Simulation summary

Si(100)-(2×1), with one Cl on each dimer atom, recoil ejection of Cl from the surface, kick 50° from the outward normal at a random open azimuth to the Cl atom, which has 1 Cl-Si bond to the surface and is outermost, 1.18 nm² cell at 0 K | r²SCAN (remark: this method missed its lab check on differences between elements' cohesive energies) | neutral Cl removal energy at frozen geometry: 4.06 eV
Si0.5Ge0.5(100), with OH on each dimer's Si and H on its Ge, on alternate sides of the row, recoil ejection of GeH from the surface, kick along the outward normal to the group GeH as a whole, which has 1 Ge-Ge and 2 Ge-Si bonds to the surface and whose Ge lies 2.12 Å below the highest atom, 1.22 nm² cell at 0 K | HSE06 on r2SCAN geometries (remark: not checked against measurements) | rigid separation energy of neutral GeH from the surface (no atoms relaxed): 6.17 eV
α-quartz SiO2(0001) with 9.7 geminal silanols per nm², then modified (added HF: 0.7 per nm²), recoil ejection of F from the surface, kick along the outward normal to the F atom, which has 1 F-Si bond to the surface and lies 2.44 Å below the highest atom, 1.44 nm² cell at 0 K | HSE06 on r2SCAN geometries (remark: not checked against measurements) | neutral F removal energy at frozen geometry: 6.92 eV